Meep, on r2SCAN+U with the gap of HSE06 run on CrVO4-type VPO4 in Cmcm finished: wire grid polarizer contrast ratio at 193 nm = 7.5 dB, wire-grid transmission for the passed polarisation at 193 nm = 62 %